Sm₄SbSe₃ (I4/mmm) (-3% biaxial (001) strain at constant perpendicular cell length) was studied in GGA-PBEsol, where its mean nearest-neighbour distance equals 2.943 angstrom, its d_min(Se–first shell) equals 2.942 angstrom and its distance from selenium to the furthest atom in its first coordination sphere equals 3.025 angstrom.

Cu₄Zn₂SiGeSe₄Te₄ (Amm2) (lattice fixed to that of Cu₄Zn₂SiGeS₄Te₄) was studied in r²SCAN, where its mean nearest-neighbour distance equals 2.386 angstrom and its Se-site bond length averaged over the 4 nearest neighbours equals 2.374 angstrom.

Within r²SCAN, HfZr₂NiSi₄ (Pm) (lattice fixed to that of HfTi₂NiSi₄) is found to have a mean nearest-neighbour distance of 2.435 angstrom and a Zr-site bond length averaged over the 9 nearest neighbours of 2.712 angstrom.

Within r²SCAN, Au₂Ag₂Ga (P4/mbm) (uniaxial [110] strain of -3%, laterally clamped) is found to have a mean nearest-neighbour distance of 2.618 angstrom, a d_min(Au–first shell) of 2.512 angstrom and a distance from gold to the furthest atom in its first coordination sphere of 2.877 angstrom.

Y₂PdPb (P2₁/m) (lattice fixed to that of Y₂PdGe) was studied in r²SCAN, where its mean nearest-neighbour distance equals 2.875 angstrom and its Pb-site bond length averaged over the 9 nearest neighbours equals 3.029 angstrom.

Sn (Cmcm) (+3% biaxial (001) strain at constant perpendicular cell length) was studied in r²SCAN, where its mean nearest-neighbour distance equals 2.890 angstrom, its d_min(Sn–first shell) equals 2.878 angstrom and its distance from tin to the furthest atom in its first coordination sphere equals 2.929 angstrom.

Sn4S3Te (Amm2) (on the lattice of Pb4S3Te) was studied in r²SCAN, where its mean nearest-neighbour distance equals 2.819 angstrom and its Sn-site bond length averaged over the 6 nearest neighbours equals 3.089 angstrom.

TiWAl10 (P312) (+1.5% biaxial strain in the (0001) plane, other dimensions held) was studied in GGA-PBEsol, where its mean nearest-neighbour distance equals 2.770 angstrom, its d_min(Ti–first shell) equals 2.805 angstrom and its distance from titanium to the furthest atom in its first coordination sphere equals 2.873 angstrom.

Within r²SCAN, Cd2HgSe3 (P3m1) (on the lattice of Cd2HgS3) is found to have a mean nearest-neighbour distance of 2.552 angstrom and a Se-site bond length averaged over the 4 nearest neighbours of 2.555 angstrom.

Within GGA-PBEsol, Ir₅CoAl₄ (P4/mmm) (+1% biaxial (001) strain at constant perpendicular cell length) is found to have a mean nearest-neighbour distance of 2.578 angstrom, a d_min(Al–first shell) of 2.558 angstrom and a distance from aluminum to the furthest atom in its first coordination sphere of 3.043 angstrom.

A 2D slab of InGaSSe (both in-plane lattice constants changed by +0.75%) was studied in r²SCAN, where its mean nearest-neighbour distance equals 2.430 angstrom, its thickness d from the bottommost to the topmost atom equals 3.106 angstrom, its d_min(Ga–first shell) equals 2.351 angstrom and its distance from gallium to the furthest atom in its first coordination sphere equals 2.621 angstrom.

In4AlP3As2 (Imm2) (on the lattice of Ga4AlP3As2) was studied in r²SCAN, where its mean nearest-neighbour distance equals 2.354 angstrom and its In-site bond length averaged over the 4 nearest neighbours equals 2.442 angstrom.

Mn₂Rh₃Sb (P-3m1) (+3% biaxial (0001) strain at constant perpendicular cell length) was studied in GGA-PBEsol, where its mean nearest-neighbour distance equals 2.636 angstrom, its d_min(Mn–first shell) equals 2.614 angstrom and its distance from manganese to the furthest atom in its first coordination sphere equals 3.176 angstrom.

Within GGA-PBEsol, RbFeI₃ (P6₃/mmc) (90° spin-spiral state) is found to have a mean nearest-neighbour distance of 3.016 angstrom.

Ru₃NiSi₄ (R3) (lattice fixed to that of Fe₃NiSi₄) was studied in GGA-PBEsol, where its mean nearest-neighbour distance equals 2.302 angstrom and its Ru-site bond length averaged over the 13 nearest neighbours equals 2.536 angstrom.

Within r²SCAN, Nb3GeO6 (P6322) (+1.6% biaxial strain in the (0001) plane, other dimensions held) is found to have a mean nearest-neighbour distance of 2.137 angstrom, a d_min(O–first shell) of 2.107 angstrom and a distance from oxygen to the furthest atom in its first coordination sphere of 2.469 angstrom.

Within r²SCAN, V₃PdCu (I4mm) (+3% biaxial (001) strain at constant perpendicular cell length) is found to have a mean nearest-neighbour distance of 2.620 angstrom, a d_min(V–first shell) of 2.593 angstrom and a distance from vanadium to the furthest atom in its first coordination sphere of 3.113 angstrom.

Within GGA-PBEsol, Nb₆WFe (Amm2) (lattice fixed to that of V₆WFe) is found to have a mean nearest-neighbour distance of 2.528 angstrom and a mean first-shell distance ⟨R⟩ for the Nb site of 2.634 angstrom.

Within r2SCAN+rVV10, HfSnPt₂S₈ (P2/m) (lattice fixed to that of TiSnPt₂S₈) is found to have a mean nearest-neighbour distance of 2.455 angstrom and a Hf-site bond length averaged over the 6 nearest neighbours of 2.532 angstrom.

Within r²SCAN, AuCrTe2 (Cm) (on the lattice of AgCrTe2) is found to have a mean nearest-neighbour distance of 2.710 angstrom and an Au-site bond length averaged over the 5 nearest neighbours of 2.902 angstrom.

CuMn₂Se₄ (Fd-3m) (tetrahedral spin order) was studied in GGA-PBEsol, where its mean nearest-neighbour distance equals 2.366 angstrom.

Within r²SCAN, Pt6GeSi2 (Fmmm) (+1.6% biaxial strain in the (001) plane, other dimensions held) is found to have a mean nearest-neighbour distance of 2.512 angstrom, a d_min(Si–first shell) of 2.506 angstrom and a distance from silicon to the furthest atom in its first coordination sphere of 2.514 angstrom.

Within r²SCAN, Ti₅CrMn₆ (Immm) (lattice fixed to that of V₅CrMn₆) is found to have a mean nearest-neighbour distance of 2.427 angstrom and a Ti-site bond length averaged over the 8 nearest neighbours of 2.473 angstrom.

Al₂W₂O₇ (C2/m) (lattice fixed to that of Al₂Hf₂O₇) was studied in r²SCAN, where its mean nearest-neighbour distance equals 1.800 angstrom.